First-principles data

monoclinic GaIn₅Se₆ (space group Cm) / PET-MAD-S 1.6+D3(BJ) (machine-learned potential) / lowest optical-branch frequency at the BZ center (negative for an imaginary mode): 38.16 cm⁻¹